Computed values

We ran LDA on a (11-20) slab of YAlCO [R-3m] (d_slab = 3.4 Å) and found that its electron affinity is 2.51 eV. When a (100) film of ZrMnPt2 (about 8 Å thick, with Co for the outermost Mn) is calculated with HSE06, the calculated band gap is 0.00 eV.